{"compound": "tetragonal ZrSiO4 (zirconium(IV) silicate)", "space_group": "I41/amd", "system": "La_Zr, charge +1, spin 1, about C1 symmetry, nucleus: O with 1 Si at 1.68 Å, 1 Zr at 2.23 Å and 1 La at 2.60 Å, 5.15 Å from the atom with the most spin", "method": "r²SCAN on HSE06 geometries", "remark": "the defect's images may have set the spin's place; in a test radical the isotropic part was over 25% off the all-electron value", "isotropic ¹⁷O HFCC [MHz]": -33.0, "uniaxial hyperfine constant b of the oxygen-17 nucleus (A∥ = a + 2b) [MHz]": -32.4}
{"compound": "orthorhombic TiSi2 (titanium disilicide)", "space_group": "Cmcm", "system": "one He atom captured by the Ti monovacancy", "method": "r2SCAN meta-GGA", "remark": "not checked against measurements", "log₁₀(N_vac/N_host) for a trapped He fraction of 0.5 at T = 100 °C": -40.9, "log₁₀(N_vac/N_host) for a trapped He fraction of 0.5 at T = 400 °C": -23.1, "log₁₀(N_vac/N_host) for a trapped He fraction of 0.5 at T = 800 °C": -14.8}
{"compound": "cubic Y2O3", "space_group": "Ia-3", "system": "Hf on Y's site next to Zr on Y's site, charge 0, on the Y site with 6 O at 2.25 to 2.33 Å, atom: O with 1 Hf at 2.02 Å and 2 Y at 2.24 to 2.31 Å, 2.0 Å from the defect", "method": "PBEsol ΔSCF on r²SCAN geometries", "remark": "such values missed their lab check", "O 1s core-level shift relative to the perfect crystal [eV]": -0.18}
{"compound": "the reaction Ru(acac)3* → Ru(acac)2* + acac* on Ru(10-15) precovered with 8.9 H per nm²", "system": "1.69 nm² cell, acac: acetylacetonate", "method": "harmonic transition-state theory on RPBE//rev-vdW-DF2", "remark": "may be too fast, as any rise to the separated fragments isn't counted; the reactant is unbound in this method, so this means little", "log10(kf/s⁻¹) at 200 °C": 9.8, "log10(kf/s⁻¹) at 300 °C": 10.4, "log10(kf/s⁻¹) at 400 °C": 10.8}
{"compound": "amorphous In-Ga mixed oxide with a molar In-to-Ga ratio of 2:1", "system": "O atom (bonded to 1 In and 2 Ga; 1.98 Å from the defect) at interstitial H (charge -1; as a hydroxyl; nearest metals Ga at 2.5 Å, In at 2.5 Å, In at 2.9 Å, In at 2.9 Å and Ga at 2.9 Å)", "method": "HSE06 on r²SCAN geometries", "remark": "such values missed their lab check; a learned potential made the glass; metals trap two of the electrons, and in HSE06 such forms are almost never as stable as charge +1; includes a lasting rearrangement of the glass", "NQCC C_Q for ¹⁷O [MHz]": 3.97}
{"compound": "bare monoclinic HfO2(001)", "system": "C atom (in C5HF6O2; bonded to O and 2 C, and to O of the surface) of reacted hexafluoroacetylacetone (enol) (split into C5HF6O2 (on Hf and O) and H (on O)), coverage 0.95 per nm²", "method": "r²SCAN ΔSCF on r²SCAN+rVV10 geometries", "remark": "its lab check passed, but had no case like this; the surface is metastable, as it has a lower form; other products may be lower", "binding energy Eb of the carbon 1s level with respect to the vacuum level of the surface without adsorbates (calibrated to one measured line) [eV]": 293.91}
{"compound": "diamond cubic Si", "space_group": "Fd-3m", "system": "Sn on Si's site next to Zn on Si's site, net spin 1 μB at charge -1 and 0 μB at charge -2", "method": "HSE06 hybrid DFT", "remark": "such energies were too low in their lab check", "photon energy of vertical emission on electron capture at charge -1, if radiative [eV]": 0.05, "E_opt (vertical), electron photoionization to the conduction band from charge -2 [eV]": 0.33, "vertical emission energy for radiative capture of a hole by the defect in charge state -2 [eV]": 0.80, "vertical excitation energy from the VBM to the defect level, initial charge state -1 [eV]": 1.08}
{"compound": "hydrolysis of the Si–N linkage of the SiF2-NH moiety in a ring-shaped silicon nitride model cluster, SiF2NH(SiH2NH), in water with H3O⁺ acting as the acid", "system": "3 further explicit waters, etchant at 1 mol/L, an alternative to the lowest path found, associative path", "method": "DLPNO-CCSD(T)/CBS//B3LYP-D4 plus ωB97M-V/SMD solvation", "remark": "this method missed its lab check; the vibrations don't confirm a saddle; ωB97M-V's Si-N barriers are far below those from measured etch rates", "Gibbs free energy barrier at 25 °C (largest rise from the reactants or any preceding minimum) [kJ/mol]": 41.4}
{"compound": "reaction Al(iPr-amd)I* → AlI* + iPr-amd* on Al-terminated Ni2Al3(10-11)", "system": "iPr-amd: N,N'-diisopropylacetamidinate", "method": "rev-vdW-DF2", "remark": "this method missed its lab check", "ETS − EIS, with the adsorbed reactant as initial state [eV]": 1.54}
{"compound": "amorphous indium gallium zinc oxide with an atomic ratio of In:Ga:Zn = 1:4:1", "system": "O atom (neighbours Ga at 1.87 Å (which has 5 O), Ga at 1.89 Å (5 O), In at 2.14 Å (6 O); 2.59 Å from the defect) at an O vacancy holding one H (charge -1; as H on metal; the missing O was bonded to 2 Ga; nearest metals Ga at 1.9 Å, Ga at 2.3 Å, Zn at 2.6 Å, Ga at 2.9 Å and Zn at 3.0 Å)", "method": "r2SCAN meta-GGA", "remark": "such values missed their lab check; a learned potential made the glass; metals trap two of the electrons, and in HSE06 such forms are almost never as stable as charge +1", "NQCC C_Q for ¹⁷O [MHz]": 3.88, "quadrupolar asymmetry": 0.61}
{"compound": "gaseous Fe(C12H28N2)Cl2 (C12H28N2 has SMILES CN(CCN(C)C(C)(C)C)C(C)(C)C)", "system": "from the crystal with space group C2/c, 2 formula units per primitive cell", "method": "r²SCAN on an unrelaxed geometry taken from a crystal", "energy difference E(S = 1) minus E(S = 2) [kJ/mol]": 118, "energy difference E(S = 0) minus E(S = 2) [kJ/mol]": 250}
{"compound": "the reaction Ti(N(CH3)2)3Cp(g) + SiH4(g) → TiSi(s) + 3 CH3NCH2(g) + 5/2 C2H4(g) + H2(g)", "method": "CCSD(T) with measured sublimation enthalpies and rev-vdW-DF2's formation energy of the solid", "change in enthalpy on reaction, ΔH, at 298 K [eV]": 3.65}